{"formula": "Tl2Ag2HfTe4", "sg": "C222", "xc": "HSE06 hybrid DFT", "formation energy from the elements [eV per atom]": -0.52}
{"formula": "cerium uranium oxide CeU₃O₈", "sg": "Cmmm", "xc": "HSE06 hybrid DFT", "formation energy from the elements [eV per atom]": -3.75}